Formula & Symmetry & Case & Functional & Remark & Isotropic hyperfine constant a(²⁹Si) [MHz] & Silicon-29 dipolar hyperfine coupling constant (A∥ − A$_{iso}$)/2 [MHz] \\
\hline
diamond cubic Si & Fd-3m & interstitial Ru, charge 0, spin 1, about Td symmetry, nucleus: Si with 4 Si at 2.36 Å, 6.08 Å from the atom with the most spin, mean of 24 alike & r2SCAN on HSE06 geometries & the isotropic part lacks core polarization & -1.16 & -0.35 \\